Computed values

Task: estimate the HSE06 result for tetragonal AgIn₃P₂Se₂ in P4̄m2, no. 115.
Answer: theoretical energy band gap 0.9 eV

Task: estimate the HSE12 result for orthorhombic In₄GaB₂P₇ in Imm2, no. 44 (+3% (010) biaxial strain).
Answer: theoretical energy band gap 1.4 eV

Q: What does HSE06 give for monoclinic C₃H₆MoN₂O₆ in P2₁/m, no. 11?
A: The theoretical energy band gap is 4.1 eV.

Q: What does PBEsol+DMFT give for cubic YVNi₄ in F4̄3m, no. 216 (remark: not the ground state)?
A: The theoretical energy band gap is 0.0 eV.

Q: What does HSE12 give for monoclinic In₈Al₂As₈BiSb in Pm, no. 6?
A: The theoretical energy band gap is 0.4 eV.

Q: What does r2SCAN give for monoclinic IrNiCu₃Al₅ in Cm, no. 8?
A: The theoretical energy band gap is 0.0 eV.

Task: estimate the HSE06 result for BeHgZn2Se4 in R3m.
Answer: theoretical energy band gap 1.4 eV

Task: estimate the HSE06 result for monoclinic Li₂SnGeTe₄ in Cm, no. 8.
Answer: theoretical energy band gap 1.2 eV

Q: What does PBEsol+SOC give for MoIrSi in P-62m?
A: The theoretical energy band gap is 0.0 eV.

Task: estimate the PBEsol+D3(BJ) result for trigonal PbCd₂Te₃ in P3m1, no. 156.
Answer: theoretical energy band gap 0.8 eV

Q: What does HSE06 give for trigonal CsLaZnF₆ in P312, no. 149?
A: The theoretical energy band gap is 7.5 eV.

Q: What does HSE06 give for Sr2Ca2AsBiO in I4mm (on the lattice of Sr2Ca2SbBiO)?
A: The theoretical energy band gap is 1.6 eV.

Task: estimate the M06-SX result for monoclinic AlInB₈P₆Sb₄ in Pm, no. 6 (+1% axial strain in the [010] direction).
Answer: theoretical energy band gap 0.9 eV

Q: What does HSE06 give for trigonal AuNi₂InSn₄ in P3̄m1, no. 164 (under biaxial strain of +1% in the (112̄0) plane, other dimensions fixed)?
A: The theoretical energy band gap is 0.0 eV.

Q: What does HSE06 give for orthorhombic Ba₃CaS₄ in Pmma, no. 51?
A: The theoretical energy band gap is 3.1 eV.

Q: What does r2SCAN give for tetragonal ZrCu₂Ni₂In in P4̄m2, no. 115?
A: The theoretical energy band gap is 0.0 eV.